compound; space group; system; functional; remark; result
bilayer of SnSSe (S-Sn-Se from the bottom) in AbC AcB stacking; -; stacking sequence read from the bottom up, capital letters denote anions; rev-vdW-DF2; not checked against measurements; "out-of-plane potential difference (top minus bottom, in vacuum) 570.9 mV; interlayer shear mode frequency in the rigid-layer approximation 17.6 cm^-1; rigid-layer compressional mode frequency 29.5 cm^-1"
amorphous Ga-Zn oxide (Ga:Zn = 5:1); -; "Ga atom (neighbours O at 1.92, 1.94, 2.01 and 2.11 Å; H at 1.71 Å; nearest metal Ga at 2.85 Å; 1.71 Å from the defect) at interstitial H (charge -1; as H on metal; nearest metals Ga at 1.7 Å, Zn at 1.7 Å, Ga at 3.0 Å, Ga at 3.1 Å and Ga at 3.2 Å)"; LAK on r2SCAN geometries; "such values missed their lab check; a learned potential made the glass; usually not the lowest form at this charge; includes a lasting rearrangement of the glass"; "⁷¹Ga quadrupolar coupling constant C_Q 16.7 MHz; EFG tensor asymmetry 0.57"
gaseous SeH(OSiMe3); -; name: hydrido(trimethylsiloxo)selenium; binary-encounter-Bethe (BEB) theory on G0W0 levels//ωB97X-D3(BJ); this method missed its lab check; σ_max (total electron-impact ionization) 19.1 Å²
initially bare α-MoO3(010) slab carrying 1.5 adsorbed HCl per nm²; -; 1.29 nm^2 surface supercell; HSE06//r2SCAN+rVV10; the slab may be too thin; "E_HOMO of the slab's top half (vs. vacuum level) -9.04 eV; conduction band minimum of the slab's upper half relative to vacuum -6.35 eV"
boron-doped amorphous silica (4 B per 15 Si, Si30B8O72 supercell); -; reaction Si-O + H2 → Si-H + H-O of one molecule with one Si-O bond, at one 1.62 Å bond picked for a low transition state, with the attacked Si bonded to 4 O, and the leaving O to 1 B and 1 Si at an angle of 136° to the bond, at the transition state; r2SCAN+rVV10; the glass is a bond-switching model; "wavenumber of the imaginary mode with the remaining glass immobilised 1038 cm^-1; internuclear distance r between the attacked silicon and the leaving oxygen 1.85 Å; d(Si–H) between the attacked atom and the attacking atom from the molecule 1.66 Å; H···H distance (attacking atom of the molecule to transferred atom) 1.14 Å; leaving O–transferred H separation 1.13 Å"
(Si2O)≡As in place of (Si2O)≡Si• near the HfSiO4/Si(001) interface; -; 0.6 Å from the bottom HfSiO4/Si(001) interface (interface 2), on the Si side; HISS; "one site in one model; not checked against measurements"; passivation reaction energy (negative if exothermic) exchanging atoms with grey As and Si (Fermi level at mid-gap of Si) -0.10 eV
stibnite Sb2S3; Pnma; C on Sb's site, on the 4c site with 5 S neighbours at a mean 2.70 Å, with the pure elements as reservoirs; r2SCAN+rVV10 with HSE06 band edges; not checked against measurements; "defect formation energy E^f for a mid-gap Fermi level 2.91 eV; lowest-formation-energy charge state at midgap 1 e"
clean Mo(110); -; "band of the bend of SiH bonded to three Mo (the higher in wavenumber of 2 such; one mode per cell) at the reacting site after the step SiH4 → SiH3* + H*, supercell cross-section 1.1 nm²"; PBEsol; "not checked against measurements; the product may have lower forms"; IR intensity per cell from the dynamic dipole normal to the surface 0.0 km/mol